Computed values

## tetragonal Rh₂HfEu (P4/mmm)
r2SCAN results
mean net atomic charge of Eu from Bader analysis: 1.14 e
mean net atomic charge of Hf from Bader analysis: 1.68 e
mean net atomic charge of Rh from Bader analysis: -1.41 e

## monoclinic Nb₉O₂₅P (C2)
r2SCAN results
mean net atomic charge of Nb from Bader analysis: 2.91 e
mean net atomic charge of P from Bader analysis: 3.90 e
mean net atomic charge of O from Bader analysis: -1.20 e

## Ba3CeVS6 (R-3c)
r²SCAN+rVV10 results
V–S nearest-neighbor distance: 2.53 angstrom
Ce–S nearest-neighbor distance: 2.76 angstrom
Ba–S nearest-neighbor distance: 3.16 angstrom

## monoclinic K₃CsAs₂O₅ (Cm)
r2SCAN results
effective electron mass at 10° to the [101] direction: 0.88 m_e
effective mass of electrons along the crystallographic b axis: 1.6 m_e
effective mass mn* for electrons 23° away from the c axis: 2.8 m_e